DFT results

According to PBEsol, PdFe (space group Pm-3m) (remark: not the ground state) has a largest atomic spin magnetic moment of 2.991 μB. Experimentally, PdFe (CuAuI type, P4/mmm) has an ordered moment of 2.85 μB (for Fe).
At the GFN1-xTB (tight binding) level, Ge3Si6C5 (space group R3m) (remark: doubtful: it relaxed to a cell whose proportions differ from the given one's by over 8%) shows an average volume per atom of 14.2 Å3/atom.